Calculated properties

[DFT-r2SCAN] Ba8Au3N (C222, orthorhombic) (remark: metallic, and in good metals electrons carry most of the heat): bulk over shear modulus = 1.95, longitudinal sound speed = 2.18 km/s, transverse sound speed = 1.20 km/s, mean sound speed = 1.34 km/s, Debye temperature = 112 K, minimum lattice thermal conductivity = 0.20 W/(m K)
[r2SCAN+rVV10] CsAgS (Cmcm): hole mass (along c) = 0.86 m_e, hole mass (along a) = 0.92 m_e, hole mass (along b) = 4.3 m_e